rev-vdW-DF2 run on SiO2 (amorphous, surface OH: 4.1 nm⁻²), band of the antisymmetric C-H stretch of CH3 bonded to C (2 modes per cell) at the reacting site before the step O-H* + O-Ru(EtCp)* → (O)2Ru* + EtCpH (earlier: Ru(EtCp)(dmpd) binds at O-H and loses dmpd as Hdmpd; dmpd = 2,4-dimethylpentadienyl), in-plane cell area of 1.5 nm² (remark: not checked against measurements; one small patch, and a learned potential made the glass) finished: IR band intensity per simulation cell (electric field along the surface normal) = 0.1 km/mol
HSE06 ΔSCF on r2SCAN+rVV10 geometries run on monoclinic HfO2 (-111) surface after fluorination (18.3 × 10¹⁴ F atoms/cm²), surface Hf atom (bonded to 4 F and 4 O; 2.2 Å below the adsorbate-free surface's top heavy atom) beside intact adsorbed H2O, surface coverage 0.76 nm⁻² (remark: its lab check passed, but had no case like this; the surface is metastable, as it has a lower form; a bond of the surface opens; less sure for a transition metal in a compound) finished: Hf 4f7/2 CLS relative to the substrate component = 1.15 eV
HSE06 on r2SCAN geometries run on amorphous In-Zn-O with In:Zn = 1:1, Zn atom (bonded to 4 O; 3.68 Å from the defect) at an O vacancy (charge 0; the missing O was bonded to 1 In and 2 Zn; nearest metals Zn at 1.4 Å, Zn at 1.7 Å, In at 1.9 Å, Zn at 3.4 Å and Zn at 3.5 Å) (remark: such values missed their lab check; a learned potential made the glass; the sign means little, as η is near 1) finished: ⁶⁷Zn quadrupole coupling constant (C_Q) = 21.8 MHz
hybrid DFT (HSE06) run on HfZrO4 (Pc), La–Ti complex (LaZr–TiHf), polar orthorhombic phase, Hf and Zr in alternate (001) planes, charge 0, spin 1/2, about C1 symmetry, nucleus: O with 1 O at 2.13 Å, 1 Hf at 2.14 Å, 2 Zr at 2.17 to 2.22 Å and 1 Ti at 2.59 Å, with the most spin (remark: a lower, rearranged state exists) finished: oxygen-17 hyperfine interaction tensor eigenvalue closest to zero = 17.9 MHz, ¹⁷O principal hyperfine coupling constant (middle by magnitude) = 19.0 MHz, ¹⁷O A-tensor eigenvalue of largest magnitude = -241 MHz, core-polarisation term of the isotropic ¹⁷O HFCC = 74.8 MHz
HSE06 on r2SCAN geometries run on amorphous 3:1:1 indium-gallium-zinc oxide, O atom (bonded to 1 In, 1 Ga and 2 Zn; 2.77 Å from the defect) at an O vacancy with one H 3.9 Å away (charge -1; as H on metal; the missing O was bonded to 2 In and 1 Zn; the metals nearest to the vacant site are Ga at 1.1 Å, Zn at 1.8 Å, Zn at 2.0 Å, In at 3.3 Å and Zn at 3.4 Å) (remark: such values missed their lab check; a learned potential made the glass; it may ionize in a larger cell; metals trap two of the electrons, and in HSE06 such forms are almost never as stable as charge +1) finished: NQCC C_Q for ¹⁷O = 3.40 MHz
r2SCAN ΔSCF run on amorphous 1:3:6 indium-gallium-zinc oxide, O atom (of a hydroxyl; neighbours Zn at 2.01 Å (which has 4 O), In at 2.24 Å (4 O); H at 0.980 Å; 0.98 Å from the defect) at interstitial H (charge -1; as a hydroxyl; nearest metals Zn at 2.5 Å, Zn at 2.6 Å, In at 2.7 Å, In at 2.8 Å and In at 3.1 Å) (remark: a learned potential made the glass; metals trap two of the electrons, and in HSE06 such forms are almost never as stable as charge +1; without the cell's charged background, about 0.2 eV higher per unit of positive charge) finished: EB(O 1s) − ⟨EB(O 1s, defect-free film)⟩ = 0.24 eV
PBEsol on HSE06 geometries run on A-type La2O3, Al–N complex (AlLa–NO), charge 0, spin 1/2, on the O site with 6 La at a mean 2.73 Å, about Cs symmetry, nucleus: La with 6 O at 2.38 to 2.75 Å and 1 N at 2.70 Å, 2.7 Å from the atom with the most spin, mean of 2 alike (remark: this charge is never the stable one) finished: ∫(ρ↑ − ρ↓) dV over the atom's Voronoi cell = -0.002 electrons
one-shot HSE06 on r2SCAN+rVV10 orbitals and geometries run on free-standing slab model of the anatase (I41/amd) TiO2 (101) surface containing 6 cation layers, 2×1, bare, 1 Ge for Ti per cell (39 Å²), dopants in the topmost cation layer (remark: not checked against measurements) finished: solution energy (taking up rutile GeO2 and giving off rutile TiO2) = 0.447 eV per Ge